r2SCAN meta-GGA predicts that the (100) surface of tetragonal HfO2 (slab thickness = 8.9 Å) has an EA of 1.58 eV. Experimentally, HfO2 (phase not stated) has an electron affinity of 2.5 eV.
DFT (PBEsol) gives a tin-for-gallium substitution (Sn_Ga) in InGaSc2N4 [P3m1] (1 of 4 replaced) a cell length a of 3.470 Å, a c of 10.75 Å, a ⟨dNN⟩ (dopant site, 4-fold coordination) of 2.151 Å and a relative change in mean atomic volume of 2.201 %.
DFT (PBE) predicts that the (11-20) surface of hcp Al (slab thickness = 4.3 Å) has a work function of 4.14 eV. Experiment gives Al (phase not stated) a work function of 4.41 eV (one particular crystal face).
DFT (PBEsol) gives an iron-for-manganese substitution (Fe_Mn) in CsRbMnF6 [F-43m] (1 of 4 replaced) a cell length a of 8.684 Å, a ⟨dNN⟩ (dopant site, 6-fold coordination) of 1.806 Å and a relative change in mean atomic volume of -0.243 %.
DFT (PBEsol) predicts that Cs2SnBr5Cl [I4mm] has a bulk modulus B of 11 GPa.
PET-OMat-S (machine-learned potential) gives Ta2WPtSi3Ge [Pm] a formation energy of -0.17 eV atom⁻¹.
r2SCAN meta-GGA predicts that a cadmium-for-aluminum substitution (Cd_Al) (next to 4 Ag and 8 Al) in Ag3Al4 [I4/mmm] (1 of 20 replaced) has a DOS near EF (about ±0.4 eV) of 0.291 states/eV per atom.
DFT (PBEsol) gives the (001) surface of δ-HfN (slab thickness = 11.2 Å) a surface energy per unit area of 1.74 J/m².
DFT (PBEsol) gives neutral antimony on the tellurium site (Sb_Te) (site 4 of 6) in a sheet of BiSb3Te6 (20 atoms per supercell) a work function of 4.92 eV.
r2SCAN meta-GGA predicts that a slab cut parallel to the (111) plane of Ta (thickness ≈ 13 Å) has a work function of 3.75 eV.
PET-OMat-S (machine-learned potential) gives a germanium-for-gallium substitution (Ge_Ga) in zinc-blende GaSb (1 of 16 replaced) a substitution energy E_sub of 0.74 eV.
DFT (PBEsol) gives a neutral vacant zirconium site (Va_Zr) in HfTiZr2O8 [C222] (36 atoms per supercell) a net spin magnetisation per cell of 4 Bohr magnetons and a largest atomic spin magnetic moment of 0.727 Bohr magnetons.
r2SCAN meta-GGA predicts that a slab cut parallel to the (010) plane of AlBN2 (around 10 Å in thickness, indices relative to the ordered structure's axes, outermost Al exchanged for In) has a DOS near EF (about ±0.2 eV) of 0.214 states/eV per atom.
MACE-MPA-0 (machine-learned potential) predicts that the (110) surface of ZB InP (slab thickness = 16.9 Å) has a surface energy per unit area of 0.56 J/m². In the lab, it shows a surface energy of 0.86 J/m² (single crystal, (110) face, indentation bend fracture).
DFT (PBE) predicts that the (100) surface of PtNi2 [Immm] (6.7 Å film) has a DOS near EF (about ±0.2 eV) of 1.592 states/eV per atom, an electron spin polarization in an energy window around EF of -70.48 % and a largest atomic spin magnetic moment of 0.837 Bohr magnetons.
optB88-vdW predicts that WSnTe4 [Imma] has a DOS near EF (about ±0.4 eV) of 0.565 states/eV per atom.
PW91 gives the (10-10) surface of PdNi [R-3m] (slab thickness = 4.6 Å) a DOS near EF (about ±0.2 eV) of 1.601 states/eV per atom, an electron spin polarization in an energy window around EF of -76.75 % and a largest atomic spin magnetic moment of 0.926 Bohr magnetons.
PBE+D3(BJ) gives MgGeN2 [R3m] a calculated E_LUMO − E_HOMO of 0.081 eV.
DFT (PBE) predicts that a cobalt-for-manganese substitution (Co_Mn) in NiAs-type MnSe (1 of 18 replaced) has a cell length a of 3.768 Å, a c of 6.151 Å, a ⟨dNN⟩ (dopant site, 6-fold coordination) of 2.627 Å and a relative change in mean atomic volume of -1.412 %.
revPBE gives TiVSi4 [F222] a DOS near EF (about ±0.4 eV) of 0.352 states/eV per atom.
DFT (PBE) predicts that the (001) surface of η-AuSn4 [Ccce] (slab thickness = 13.1 Å) (remark: doubtful) has a DOS near EF (about ±0.2 eV) of 0.523 states/eV per atom.
DFT-LDA predicts that NaYO2 [R-3m] has a calculated electronic band gap of 4.11 eV.
DFT (PBEsol) predicts that neutral germanium on the silicon site (Ge_Si) (site 4 of 5) in GeSi5N8 [Pm] (vs. pure elements, 28 atoms/cell) has an E_form of 2.51 eV.
DFT (PBEsol) gives a (100) film of FeCo2Ni2 (about 11 Å thick (on the ordered crystal's own axes), with Pt for the outermost Co) a net magnetization of 1.28 μB/atom.